Calculated properties

GGA-PBEsol run on cubic Ni (nickel) (Fm3̄m), Au impurity on the (111) surface, surface: unreconstructed (557), step type: A, terrace width: 12.0 Å, step length per Au: 7.3 Å, substitution site: step-foot Ni (top layer) (remark: converged only to about 0.04 eV) finished: work function change relative to the clean surface = 0.02 eV